DFT-PBEsol gives wurtzite HgS (P63mc) a calculated band gap of 0.0 eV. Experimentally, HgS (trigonal) has a band gap of 2.0 eV (approximate value). r2SCAN+SOC gives the (10-10) surface of YAuIn (P-62m) (19.8 Å film) a calculated band gap of 0.0 eV. TM gives a neutral Sb vacancy (site 2 of 2) in In2Al5As5Sb2 (Cm) (42-atom cell, from the pure elements) (remark: doubtful: it includes the strain energy of another functional's geometry) a defect formation energy of 3.1 eV. DFT (LDA) gives a (100) slab of monoclinic AgCaS3Y (P21/m, no. 11) (21.9-Å-thick slab) an electron affinity of 4.9 eV. TM gives the neutral vanadium vacancy (Vac_V) (site 3 of 3) in tetragonal MoV6W (P4/mmm, no. 123) (32-atom cell, chemical potentials of the pure elements) (remark: doubtful: it includes the strain energy of another functional's geometry) a defect formation energy of 3.1 eV. rVV10 predicts that Mg substituting for Li in LiO8 (P-1) (1 in 4) (remark: doubtful: a missing or small moment may come from starting with too little spin, or none) has a substitution energy of -1.0 eV. r2SCAN+D4 gives a neutral interstitial He atom (He_i) in monoclinic CaHK3O8P2 (C2/m, no. 12) (30-atom supercell) (remark: doubtful) a calculated widest gap near the Fermi level of 6.115 eV and a calculated gap between filled and empty levels of 6.115 eV. DFT-r2SCAN gives a (110)-oriented film of CrZn4 (roughly 13 Å in thickness, a {210} face of the cubic parent, outermost zinc substituted with copper) (remark: doubtful: the result may have an error that comes from the set-up or the analysis) a largest spin moment on one atom of 3.713 μB. DFT-HSE06 predicts that a Sb dopant on a Ta site (Sb_Ta) in C15 Laves phase TaV2 (1-in-8 replacement) has a density of states within about 0.4 eV of the Fermi level of 0.842 states/eV per atom. DFT-HSE06 gives a (001) slab of cubic Te (tellurium) (Pm-3m, no. 221) (9.5-Å-thick slab) (remark: doubtful: it includes the strain energy of another functional's geometry) a surface energy of 0.1 J/m2. r2SCAN+D4 predicts that a (001) slab of monoclinic LaSbO4 (lanthanum orthoantimonate) (C2/c, no. 15) (10.2-Å-thick slab) has a surface energy of 1.3 J/m2. sX-LDA gives tetragonal NiPd3Se4 (P42/m, no. 84) (remark: doubtful: the average over energy may be far from the value at the Fermi level itself, and can even change the other way) a density of states within about 0.4 eV of the Fermi level of 0.105 states/eV per atom. BLYP gives cubic Ag3NaSe4Zr (P-43m, no. 215) a mean electron mass of 0.27 m_e. DFT-r2SCAN predicts that tetragonal AsBSi2 (I-42d, no. 122) has an energy of formation of -0.1 eV/atom. DFT-HSE06 gives a (110) slab of cubic LiNi2Si (Fm-3m, no. 225) (3.9-Å-thick slab) a calculated band gap of 0.0 eV. rev-vdW-DF2 gives Nb3CN2 (R32) a density of states within about 0.4 eV of the Fermi level of 0.361 states/eV per atom. DFT-HSE06 predicts that trigonal HgSeTeZn (P3m1, no. 156) has a calculated band gap of 0.2 eV. DFT-HSE06 gives a neutral In-on-Ni antisite defect (In_Ni) in cubic InNiSn (F-43m, no. 216) (24-atom cell, chemical potentials of the pure elements) (remark: doubtful: it includes the strain energy of another functional's geometry) a defect formation energy of 2.1 eV. HISS gives the (001) surface of Ba2TaO4 (I4/mmm) (6.6 Å film) a density of states within about 0.2 eV of the Fermi level of 0.282 states/eV per atom. SevenNet-0 (machine-learned potential) gives a (100) slab of orthorhombic Pd2V (Immm, no. 71) (12.1-Å-thick slab) a surface energy of 1.7 J/m2. OFR2 predicts that LaPt4Si (Cmmm) has a reflectance at 589 nm of 60.28 %, a refractive index at 589 nm of 2.693, an extinction coefficient at 589 nm of 3.672, a refractive index at 193 nm of 1.798 and an extinction coefficient at 193 nm of 1.625. DFT-PBEsol predicts that Li at a substitutional site (Li_In) in bct indium (1-in-32 replacement) has a density of states within about 0.4 eV of the Fermi level of 0.427 states/eV per atom. DFT (LDA) gives a two-dimensional (2D) nanosheet of orthorhombic BiCuZn (Cmcm, no. 63) (2 monolayers) a density of states within about 0.2 eV of the Fermi level of 0.262 states/eV per atom. r2SCAN+D3(BJ) gives a neutral Zn-on-Ru antisite defect (Zn_Ru) in tetragonal RuSn4Zn (I4/mcm, no. 140) (24-atom cell, chemical potentials of the pure elements) a defect formation energy of 3.1 eV. DFT-HSE06 gives a Re dopant on a W site (Re_W) in orthorhombic AlO4W (Cmmm, no. 65) (1-in-4 replacement) (remark: doubtful: the cells may differ in a second way, such as a distortion that only some of them made, so their differences needn't come from the stated change) a density of states within about 0.4 eV of the Fermi level of 0.000 states/eV per atom and a largest spin moment on one atom of 0.533 μB. DFT-PBEsol gives an Al dopant on a Si site (Al_Si) (5-fold site) in orthorhombic Au4Si3Sr2Zn (C222, no. 21) (1-in-9 replacement) a substitution energy of -0.2 eV. rMS-RPBEl gives a Ga dopant on a Ge site (Ga_Ge) (next to 6 Pd and 3 Pt) in trigonal GePdPt (P31m, no. 157) (1-in-9 replacement) a density of states within about 0.4 eV of the Fermi level of 0.271 states/eV per atom. DFT (LDA) predicts that a neutral Ti-on-Ag antisite defect (Ti_Ag) in tetragonal AgAl2Ti (P4/mmm, no. 123) (32-atom supercell) has a density of states within about 0.4 eV of the Fermi level of 0.625 states/eV per atom. DFT-PBEsol gives hexagonal La5Pb3Zn (P63/mcm, no. 193) an elastic constant C33 of 71.76 GPa, an elastic constant C44 of 17.40 GPa, a Poisson's ratio (Hill average) of 0.316, a longitudinal speed of sound in a polycrystal of 3.083 km/s, a transverse speed of sound in a polycrystal of 1.598 km/s and an elastic Debye temperature of 170.1 K. SCAN+rVV10 predicts that a (11-20) slab of rhombohedral AuInPd2Sc4 (R-3m, no. 166) (11.8-Å-thick slab) (remark: doubtful: it includes the strain energy of another functional's geometry) has a surface energy of 1.4 J/m2. HISS predicts that Ge substituting for Zn in ZnWO4 (P2/c) (1 in 4) (remark: doubtful) has a calculated widest gap near the Fermi level of 2.455 eV. DFT-r2SCAN predicts that tetragonal CuGa4Rh3 (P4/mmm, no. 123) has a lattice constant a of 3.003 Å, a lattice constant c of 11.97 Å, a density of 10.01 g/cm³, a mean distance to the nearest neighbour of 2.593 Å and a mean distance from Cu to its 8 nearest neighbours of 2.571 Å.